Simulation summary

Sc₅In₂AlN₈ (space group C222)
functional: r²SCAN
calculated largest energy gap near the Fermi level: 1.239 eV
calculated gap between the highest occupied and lowest unoccupied levels: 1.239 eV